[HSE06] Ir2Sb2TeS (No. 4): CBM effective mass = 0.48 m0
[PBEsol] Li12As2BiP (No. 44) (remark: doubtful: the gap is so narrow that the bands may be inverted): CBM effective mass = 0.28 m0
[r2SCAN] ZnCdSi2As4 (I-4): CBM effective mass = 0.10 m0
[PBEsol] Sr2Ca2SO3 (No. 44): CBM effective mass = 0.49 m0
[r2SCAN] Ba2AuS2Br (No. 166): CBM effective mass = 0.72 m0
[r2SCAN] InGa4P4As (No. 8) (remark: doubtful): CBM effective mass = 0.10 m0
[r2SCAN] K4CuAgSbBi (No. 8) (remark: doubtful: two programs disagree under PBEsol): CBM effective mass = 0.33 m0
[LDA] Ga4SeSTe4 (No. 8): CBM effective mass = 0.13 m0
[PBEsol] Ag4TeSeS6 (P1): CBM effective mass = 0.50 m0
[LDA] Rb2TeCl6 (No. 87): CBM effective mass = 0.67 m0
[PBEsol] CsKAgSb (No. 40): CBM effective mass = 0.63 m0
[sX-LDA] BiSeBr (No. 156), two-dimensional (2D) nanosheet, number of layers: 1: CBM effective mass = 0.22 m0
[r2SCAN+D3(BJ)-ATM+SOC] W2S3Te (Cm): CBM effective mass = 0.51 m0
[TM] Sn2TeS6 (P-31m): CBM effective mass = 0.61 m0
[r2SCAN+D3(BJ)-ATM] ordered Rb0.5K0.5C (No. 62): CBM effective mass = 1.17 m0
[TM] U3WN8 (No. 221): CBM effective mass = 0.85 m0